At the ωB97X-D3(BJ) level, gaseous C6F5 (name: pentafluorophenyl radical) shows a zero point energy (ZPE) of 1.309 eV.
At the DFT-PBEsol level, a 6-atom Cu cluster on Ru(0001), with a full layer of H in fcc hollows (lowest-energy geometry found, no chemical reaction with the support) (remark: the same calculation in r2SCAN+rVV10 missed its lab check; rests on an intact structure that is metastable against reacting with the surface) shows a dissociation energy into adsorbed 4-atom and 2-atom clusters of 0.96 eV.
At the r²SCAN+rVV10 level, polar orthorhombic Hf0.5Zr0.5O2 (space group 29) with a cation-site Ce fraction of 6.25% (ε = +2% (biaxial), (001) film, Hf15Zr15Ce2O64 SQS supercell, uniform P reversal, oxygen moving across the cation planes via a Pbcm structure) shows a cell volume per cation at the saddle point of 33.74 Å³ and a calculated VBM–CBM gap (at the transition state) of 2.01 eV.
According to ωB97M-V//ωB97X-D3(BJ), gas-phase Ir(C2H4)⁺ production via e⁻ + Ir(C2H4)(CO) → Ir(C2H4)⁺ + CO + 2e⁻ (remark: not checked against measurements) has a thermodynamic threshold (T = 0 K) of 9.70 eV.
At the B2GP-PLYP-D3(BJ)//ωB97X-D3(BJ) level, the capture of a free electron by vapor-phase Co(CO)2(NO)(PH3) with dissociation to Co(CO)(NO)(PH3)⁻ + CO (remark: not checked against measurements) shows a thermodynamic threshold (T = 0 K) of 0.66 eV.
At the unimolecular rate theory on CCSD(T)//PBE0-D3(BJ) level, gaseous Al(CH3CH(CH2)CH3)2Cp (at 10 Pa with 100 Pa N2 as the bath gas) (remark: the same calculation in ωB97M-V missed its lab check on main-group rates) shows a log10 of the total unimolecular decomposition rate constant in s⁻¹ at 100 °C, one-step channels of -6.6, a log10 of the total unimolecular decomposition rate constant in s⁻¹ at 200 °C, one-step channels of -2.4, a log10 of the total unimolecular decomposition rate constant in s⁻¹ at 300 °C, one-step channels of 0.4, a log10 of the total unimolecular decomposition rate constant in s⁻¹ at 400 °C, one-step channels of 2.4 and a T at which k_uni,tot = 0.01 s⁻¹ (one-step decomposition) of 210 °C.
According to optB88-vdW//rev-vdW-DF2, the reaction RhCl(PF3)2* → Rh(PF3)2* + Cl* on Rh(211) (remark: the same calculation in rev-vdW-DF2 missed its lab check; a bond is so stretched that an adsorbate may be little more than its pieces; it probably has a faster way to split) has an activation energy from the adsorbed reactant of 0.07 eV.
According to r²SCAN + T-matrix and Boltzmann transport, a Co substitutional on C in 4H-silicon carbide (4H, C k site, +1 charge state, off-center Co, resembling a vacancy–interstitial pair, free-carrier scattering neglected, defect concentration 1×10²⁰ cm⁻³) (remark: this method missed its lab check on dopants that give free carriers) has a mean phonon-defect scattering rate at 2 THz (mass perturbation only) of 0.22 ns⁻¹, a mean phonon-defect scattering rate at 3 THz (mass perturbation only) of 1.3 ns⁻¹, a mean phonon-defect scattering rate at 4 THz (mass perturbation only) of 5.6 ns⁻¹, a mean phonon-defect scattering rate at 6 THz (mass perturbation only) of 77 ns⁻¹, a mean phonon-defect scattering rate at 8 THz (mass perturbation only) of 130 ns⁻¹ and a mean phonon-defect scattering rate at 12 THz (mass perturbation only) of 53 ns⁻¹.
At the LAK level, B2 MgRh (after r2SCAN structural relaxation) shows a resistivity–mean free path product, constant-λ approximation of 7.73 ×10⁻¹⁶ Ω m².
According to DFT-r2SCAN, an In atom (bonded to 5 O; 3.28 Å from the defect) at interstitial H (charge -1; as H on metal; nearest metals Ga at 1.6 Å, Ga at 1.7 Å, Ga at 2.9 Å, Ga at 3.1 Å and Ga at 3.2 Å) in amorphous indium gallium zinc oxide with an atomic ratio of In:Ga:Zn = 1:4:1 (remark: not checked against measurements; a learned potential made the glass; usually not the lowest form at this charge; without the cell's charged background, about 0.2 eV higher per unit of positive charge; with the core hole its sign may differ) has an initial-state In 1s core-level binding energy shift relative to the In average in the defect-free film of 0.34 eV and a ΔE_B(In 1s, initial state) with respect to the same site in the defect-free cell of 0.01 eV.
At the transition-state theory on rev-vdW-DF2//r²SCAN+rVV10 level, hydridodimethylaluminium adsorbed on clean Cu(111) (0.88 nm² supercell) (remark: this method missed its lab check on desorption) shows an activation energy for molecular desorption from the Arrhenius equation at 250 °C of 1.30 eV, a log10(k_des/s⁻¹) for molecular desorption at 150 °C of 1.2, a log10(k_des/s⁻¹) for molecular desorption at 250 °C of 4.2, a log10(k_des/s⁻¹) for molecular desorption at 350 °C of 6.2 and a log10(k_des/s⁻¹) for molecular desorption at 450 °C of 7.6.
At the harmonic transition-state theory on rev-vdW-DF2 level, the reaction CoCp(CO)2* → Co(cyclo[CCHCHCHCH])(CO)2* + H* on Si-terminated CoSi2(111) precovered with 1.3 Co(Cp) per nm² (1.49 nm² cell) (remark: this method missed its lab check on clean surfaces' barriers; an adsorbed state may be short-lived) shows a base-10 logarithm of the forward reaction rate constant in s⁻¹ at 200 °C of 6.8, a base-10 logarithm of the forward reaction rate constant in s⁻¹ at 300 °C of 7.8 and a base-10 logarithm of the forward reaction rate constant in s⁻¹ at 400 °C of 8.5.
At the r²SCAN+SOC + Boltzmann transport with a constant relaxation time level, LaIrSi (space group P213) (r2SCAN structure) (remark: the same calculation in r2SCAN missed its lab check on Hall coefficients for a constant mean free path) shows a low-field ordinary Hall constant at 295 K (positive if hole-like) of 6.17 ×10⁻¹⁰ m³/C.
At the ωB97M-V//ωB97X-D3(BJ) level, the gas-phase reaction Hf(MeCp)2(CH3)2 + Si(NH2)4 → Hf(NHSi(NH2)3)(MeCp)2(CH3) + CH4 (second reactant: a molecular model of an amino group; surface modeled: silicon nitride) (remark: not checked against measurements) shows a H(products) − H(reactants) at 298 K of -113.8 kJ/mol, a reaction Gibbs free energy (T = 100 °C, p = 1 bar) of -99.9 kJ/mol, a reaction Gibbs free energy (T = 200 °C, p = 1 bar) of -94.8 kJ/mol, a reaction Gibbs free energy (T = 300 °C, p = 1 bar) of -89.4 kJ/mol and a reaction Gibbs free energy (T = 400 °C, p = 1 bar) of -83.8 kJ/mol.
At the HSE06 + one-dimensional multiphonon theory level, Ga on Si's site next to Pt on Si's site in diamond cubic Si (space group Fd-3m) (net spin 0 μB at charge +1 and 1 μB at charge 0) (remark: from an extrapolated curve; other routes probably dominate; such values missed their lab check badly, and real capture can be far faster) shows a direct multiphonon electron capture cross-section at 300 K, charge state +1 of 8.4e-23 cm², a direct multiphonon electron capture cross-section at 450 K, charge state +1 of 1.3e-20 cm², a direct multiphonon electron capture coefficient at 300 K for the defect in charge state +1 of 1.7e-15 cm³/s and an E_a of the electron capture cross section around 300 K, defect initially in charge state +1 of 0.35 eV.
According to optB88-vdW//rev-vdW-DF2, Ir(CH3NC(CH3)NCH2)(CO)2 adsorbed on a (111)-oriented iridium substrate (remark: the same calculation in rev-vdW-DF2 missed its lab check) has a formation energy (reference states: Ir(s), CH4(g), NH3(g), H2O(g), H2(g)) of 5.64 eV.
According to B2GP-PLYP-D3(BJ)//ωB97X-D3(BJ), the gas-phase dissociative ionization e⁻ + SnMe3Br → SnMe2Br⁺ + CH3 + 2 e⁻ (remark: not checked against measurements) has a thermodynamic threshold (T = 0 K) of 9.73 eV.
At the ωB97X-D3(BJ) level, gaseous SnF2Cl (name: chlorodifluorotin) shows a Sn–F distance (center to ligand) of 1.913 Å, a Sn–Cl separation of 2.309 Å, a θ(Cl–Sn–F) of 108 deg and a θ_F-Sn-F of 104 deg.
According to r²SCAN+rVV10, H2 adsorbed on methylated amorphous SiO2 (a model of SiOCH), with 2.8 Si-CH3 and 1.4 OH per nm², carrying the product of O-H* + Ru(EtCp)(dmpd) → O-Ru(EtCp)* + Hdmpd (1.45 nm² cell) (remark: one patch of a glass that a learned potential made; the precursor's own reaction is doubtful; the slab may have a lower form) has a minimum H(molecule)–Ru(surface) distance of 1.72 Å, a Δd/d_0 of the molecule's most elongated H-H bond upon adsorption of 16 % and a Bader charge of the adsorbate of -0.03 e.
At the one-shot HSE06 on r²SCAN+rVV10 orbitals and geometries level, a free-standing (111) film of 5 cation layers cut from monoclinic (P21/c) HfO2 (bare) (remark: this method missed its lab check; the k-mesh can miss a band edge) shows an IP (bulk VBM, average of both sides) of 8.10 eV.
According to PBE0-D3(BJ)//ωB97X-D3(BJ), the gas-phase dissociative electron attachment e⁻ + Hf(MeCp)Me → Hf(MeCp) + CH3⁻ (remark: not checked against measurements) has a thermodynamic threshold (T = 0 K) of 3.13 eV.
At the rev-vdW-DF2 level, the step in which adsorbed MoCl4 and adsorbed Si react to give adsorbed MoCl3 and adsorbed SiCl on Mo(110) (remark: this method puts whole depositions too far uphill) shows a surface reaction energy ΔE, each adsorbate in its own cell of 1.09 eV.
At the one-shot HSE06 on r²SCAN+rVV10 orbitals and geometries level, a free-standing (11-20) film of 10 cation layers cut from wurtzite (P63mc) ZnO (with 1 × (O added as a peroxide) on each face per 29 Å² cell) (remark: not checked against measurements; the k-mesh can miss a band edge) shows an average ionization potential of the two surfaces of 7.31 eV, an electron affinity averaged over both surfaces of 4.86 eV and a calculated VBM–CBM gap (counting any surface states) of 2.46 eV.
At the B3LYP-D4/C-PCM level, the aqueous cleavage of the Si-C bond of Si(OH)3-C(SiH3)3 (a cluster model of SiC or SiCO) by HF (3 further explicit waters, etchant at 1 mol/L, associative path) (remark: this method missed its lab check; rough, as its top isn't a saddle) shows a ΔG at 25 °C from the lower to the upper of the two points defining the ωB97M-V barrier of 116.8 kJ/mol.